Simulation summary

## Cr1 Cu2 Ni9 (space group No. 123)
r2SCAN results
ω$_p$: 3.45 eV
v$_F$,rms: 2.66 ×10⁵ m/s
ρλ: 12.3 ×10⁻¹⁶ Ω m²
smallest intraband plasma frequency: 3.15 eV
largest intraband plasma frequency: 3.60 eV
electrical resistivity times electron mean free path (ρ·λ) for transport along the best axis: 11.3 ×10⁻¹⁶ Ω m²

## H1 Np1 O6 Sr2 (space group No. 1), 237Np Mössbauer spectroscopy
r2SCAN results
Np IS vs. NpAl$_2$: -78 mm/s
Np Mössbauer quadrupole coupling constant e²qQ: 114.41 mm/s
main component V$_{zz}$ of the EFG tensor at Np: 58.5 ×10²¹ V/m²
Np quadrupolar asymmetry parameter η$_Q$: 0.92